Computed values

Within SevenNet-0 (machine-learned potential), the (010) surface of Ti6WAl5 (Cmmm) (12.3 Å film) is found to have a surface formation energy of 1.72 J m-2.
Within SG4, monoclinic Ba2SrSn2Sb4 (C2/m) (remark: doubtful: it includes the strain energy of another functional's geometry) is found to have an E_form of -0.67 eV atom⁻¹.
Within PBEsol, antimony replacing tellurium (Sb(Te)) (next to 4 Hg) in monoclinic Hg4Zn2Se3Te3 (Pm) (site fraction 1/6) (remark: doubtful: the moment doesn't fit the electron count, so bands are partly filled on this k-mesh) is found to have a total magnetic moment per cell of 0.588 μB and a highest spin moment of any atom of 0.113 μB.
Within HSE06, tetragonal SrCuSF (100) (P4/nmm) (13.6 Å thick) is found to have an average nearest-neighbour interatomic distance of 2.362 Å, a separation of the film's two opposite outermost atomic planes of 12.50 Å and a shortest nearest-neighbor distance of 2.237 Å.
cubic ZrPtZnIn (110) (F-43m) (4.6 Å thick) was studied in r²SCAN, where its electronic density of states near the Fermi level (within about 0.2 eV) equals 0.927 states/eV per atom.
Ge substituting for P (site 1 of 3) in Ga2Al3P5 (I-4m2) (1 in 25) was studied in PBEsol, where its ΔE_sub equals 2.14 eV.
Indium replacing palladium (In(Pd)) (12-fold site) in triclinic PdNi2Ge2 (P1) (site fraction 1/6) was studied in r²SCAN, where its electronic density of states near the Fermi level (within about 0.4 eV) equals 0.419 states/eV per atom.
Within HSE06, a neutral mercury-on-cadmium antisite defect (Hg(Cd)) (site 2 of 5) in triclinic MgCd5HgTe7 (P1) (relative to the pure elements, supercell of 28 atoms) is found to have a ΔE_f of 0.66 eV.
Within HSE06, hexagonal HfMoN2 (P-6m2) is found to have an E_form of -0.88 eV atom⁻¹.
Within HSE06, silver replacing indium (Ag(In)) (8-fold site) in tetragonal IrIn3 (P42/mnm) (site fraction 1/24) is found to have a ΔE_sub of 0.13 eV.
Neutral interstitial phosphorus (P(i)) in trigonal Ga5AlP2As4 (P3m1) (periodic cell with 36 atoms) was studied in r²SCAN, where its computed E_LUMO − E_HOMO equals 0.000 eV.
Oxygen replacing phosphorus (O(P)) (9-fold site) in hexagonal CaRu6P4 (P-6m2) (site fraction 1/12) was studied in r²SCAN, where its electronic density of states near the Fermi level (within about 0.4 eV) equals 0.624 states/eV per atom.